{"compound": "an interstitial O2 molecule in amorphous In-Ga-Zn oxide (In:Ga:Zn = 1:4:1)", "system": "at a site beside a void where it rests at charge 0 as a triplet O2 molecule, with O bonded to no metal, and O bonded to no metal, Fermi level at the conduction band minimum, against O2 gas", "method": "HISS", "remark": "a learned potential made the glass; not checked against measurements, and a related check on crystals missed; without dispersion; one site in one model", "formation energy in charge state 0 [eV]": 1.32, "formation energy in charge state -1 [eV]": 0.17, "formation energy in charge state -2 [eV]": -0.98}
{"compound": "HCHO on Si₀.₅Ge₀.₅(100)-(2×1):H, one H on every dimer atom", "system": "undissociated, 0.82 molecules/nm²", "method": "r2SCAN+rVV10", "remark": "one random arrangement of the alloy; at best metastable, as a reacted form is lower in r2SCAN+rVV10", "deformation energy of the surface [eV]": 0.01, "adsorbate distortion energy [eV]": 0.01, "interaction energy of the strained adsorbate and surface in the distortion/interaction analysis [eV]": -0.29, "nonlocal dispersion component of E_ads [eV]": -0.15, "ΔZPVE upon adsorption [eV]": 0.04, "top harmonic vibrational wavenumber of the adsorbate [cm^-1]": 2933}
{"compound": "MgAl2O4 spinel", "space_group": "Fd-3m", "system": "N on O's site", "method": "G₀W₀@r2SCAN + r2SCAN relaxation energies", "remark": "the host's gap may be too narrow; not converged with the cell's size; not checked against measurements", "charge-state transition level (1-/0) referenced to the VBM [eV]": 3.57}
{"compound": "second intermediate in the aqueous cleavage of the Si-N bond of SiF3-N(SiH3)2 (a cluster model of silicon nitride) by water (helped by NH4⁺)", "system": "3 further explicit waters, etchant at 1 mol/L, associative path; at this point: adduct", "method": "B3LYP-D4/C-PCM", "internuclear distance of the scissile Si–N bond to the leaving group [angstrom]": 1.741, "new Si–O bond length [angstrom]": 1.690, "∠(new bond, bond to LG) [deg]": 124}